Calculated properties

At the Boltzmann equation in r2SCAN+U level, ZrWO4 (I41/amd) (remark: without scattering by spins) shows a κ_L,max/κ_L,min at 300 K from the r²SCAN+U phonon BTE of 1.02, a κ_lat along the lowest-conductivity axis (T = 300 K, BTE, r²SCAN+U) of 14.36 W/(m·K), a r2SCAN+U BTE lattice thermal conductivity κ_lat at 300 K, averaged over x, y and z of 14.46 W/(m·K) and a r2SCAN+U direction-averaged lattice thermal conductivity κ_L for 20 nm grains at 300 K of 7.25 W/(m·K).
At the r2SCAN+rVV10 level, Sr2Pd (C2/m) shows a shear modulus of 12 GPa and a modulus of elasticity of 31 GPa.